Simulation summary

When the reaction Rh(CH2CHCH2)(CO)2* → Rh(CH2CHCH2)(CO)* + CO* on Si-terminated MnP-type RhSi(011) (axes b < a < c) precovered with 12.6 H per nm² (1.58 nm² surface supercell) is calculated with r²SCAN+rVV10//rev-vdW-DF2 (remark: the same calculation in rev-vdW-DF2 missed its lab check on clean surfaces' barriers; the surface itself rearranges; the layer rearranges into a higher form than its reference, and a lower one may exist; no saddle was found on the path; the clean surface's value is doubtful), the peak energy shift ΔE_peak vs. the clean surface (proposed path, gas-referenced energies) is 2.05 eV.
We ran RPBE//rev-vdW-DF2 on the reaction N2H4* → 2 NH2* on Mo(321) precovered with 1.2 C6H6 per nm² (1.67 nm² cell) (remark: no saddle was found on the path; the clean surface's cell may differ in width) and found that its peak energy shift ΔE_peak vs. the clean surface (proposed path, gas-referenced energies) is 0.15 eV.
We ran r²SCAN+rVV10//rev-vdW-DF2 on the reaction Cu(hfac)(vtms)* → Cu(vtms)* + hfac* on Al-terminated θ-CuAl2(001) precovered with 5.5 C2H5 per nm² (1.83 nm² cell, hfac: hexafluoroacetylacetonate, vtms: vinyltrimethylsilane, SiC5H12) (remark: the same calculation in rev-vdW-DF2 missed its lab check on clean surfaces' barriers; the surface itself rearranges; the layer rearranges into a higher form than its reference, and a lower one may exist; no saddle was found on the path; it binds differently on the clean surface) and found that its peak energy shift ΔE_peak vs. the clean surface (proposed path, gas-referenced energies) is 3.06 eV.